First-principles data

Compound	Space group	Case	Theory	Remark	Result	lab value
ZrSnO3	R-3	holes	HSE06 + spin-orbit coupling	-	300 K Seebeck coefficient when doped to 1e+18 carriers per cubic centimeter 417 μV K⁻¹; 300 K Seebeck coefficient when doped to 1e+19 carriers per cubic centimeter 226 μV K⁻¹; 300 K Seebeck coefficient when doped to 1e+20 carriers per cubic centimeter 76 μV K⁻¹	-
full-Heusler HfNi2Sn	-	-	PBEsol + spin-orbit coupling	-	Drude plasma energy 4.1 eV; root mean square electron velocity on the Fermi surface 0.45 ×10⁶ m/s; DOS at EF summed over both spin channels 0.48 per eV per atom; EPC constant λ 0.54; transport e-ph coupling strength (λtr) 0.58; energy below which phonons contribute 50% of the transport coupling constant λtr 9.0 meV	-
SrSiTeO6	P312	-	r2SCAN	-	Δa/a0 in percent at a ΔV/V0 of 1% 0.19; Δc/c (%) per 1% ΔV/V 0.62	-
D019 ZrNi3	P63/mmc	-	r2SCAN	-	(1/ρ)(dρ/dT) at 300 K 0.38 % per K; 77 K resistivity 2.7 micro-ohm cm; electronic mean free path λ at T = 300 K weighted by contribution to the current 41 nm; Drude scattering time τ at 300 K 39 fs; electronic thermal conductivity from the Wiedemann–Franz law at 300 K 34 W/(m·K); Drude plasma energy 2.4 eV	-
KLi6TaO6	R-3m	-	r2SCAN	-	rms thermal displacement of K atoms parallel to c at 298 K 0.135 angstrom; r.m.s. amplitude of thermal vibration of K transverse to the c-axis at T = 298 K 0.115 angstrom; rms thermal displacement of Li atoms parallel to c at 298 K 0.092 angstrom; r.m.s. amplitude of thermal vibration of Li transverse to the c-axis at T = 298 K 0.099 angstrom; rms thermal displacement of Ta atoms parallel to c at 298 K 0.057 angstrom; r.m.s. amplitude of thermal vibration of Ta transverse to the c-axis at T = 298 K 0.063 angstrom	-
K2O2Pd	Immm	-	r2SCAN	-	mean longitudinal optical phonon energy 40 meV	-
LaRhSi3	I4mm	-	r2SCAN	-	EPC constant λ 0.54; percentage of the electron-phonon coupling constant λ from the three lowest branches 19 %; superconducting Tc 2.2 K; anisotropic superconducting transition temperature 2.8 K; McMillan Tc 2.6 K; Allen–Dynes Tc 2.6 K	electron–phonon coupling constant 0.5 (BaNiSn3 type, by McMillan's formula), superconducting temperature 2.7 K (tI10 (BaNiSn3 type))
BaH2O14P4Si	P-1	p-type carriers	r2SCAN + spin-orbit coupling	The holes are so heavy that they may hop rather than move in bands, which the calculation assumes	300 K Seebeck coefficient when doped to 1e+18 carriers per cubic centimeter 765 μV K⁻¹; 300 K Seebeck coefficient when doped to 1e+19 carriers per cubic centimeter 567 μV K⁻¹; 300 K Seebeck coefficient when doped to 1e+20 carriers per cubic centimeter 368 μV K⁻¹; 300 K Seebeck coefficient when doped to 1e+21 carriers per cubic centimeter 166 μV K⁻¹	-
monetite (CaHO4P)	P1	-	r2SCAN	-	maximum thickness-shear electromechanical coupling coefficient k² 1.1 %; maximum e31,f 0.14 C/m2; max. energy harvesting FoM 0.26 GPa	-
H2Na2Pd	I4/mmm	free carriers (electrons)	r2SCAN + spin-orbit coupling	The undoped crystal's own electrons and holes change the coefficient by 10 μV/K or more up to 10²⁰ per cm³ at 300 K, up to 10²⁰ at 600 K and up to 10²¹ at 900 K, and the second set's often at heavier doping and lower temperature too. Those values hang on the overlap, and on giving electrons and holes the same relaxation time. r2SCAN can close a real gap. HSE06 gives these bands no gap	600 K Seebeck coefficient when doped to 1e+18 carriers per cubic centimeter -45 μV K⁻¹; 600 K Seebeck coefficient when doped to 1e+19 carriers per cubic centimeter -45 μV K⁻¹; 600 K Seebeck coefficient when doped to 1e+20 carriers per cubic centimeter -45 μV K⁻¹; 600 K Seebeck coefficient when doped to 1e+21 carriers per cubic centimeter -36 μV K⁻¹	-
orthorhombic perovskite F3NaNi	-	at 300 K	r2SCAN+U	-	lattice thermal conductivity along the a axis 3.5 W/(m·K); phonon thermal conductivity along b 3.7 W/(m·K); κL,c 3.5 W/(m·K)	-
AlNaO2	P41212	at 600 K	r2SCAN	-	lattice thermal conductivity along the a axis 2.4 W/(m·K); phonon thermal conductivity along b 2.4 W/(m·K); κL,c 3.5 W/(m·K)	-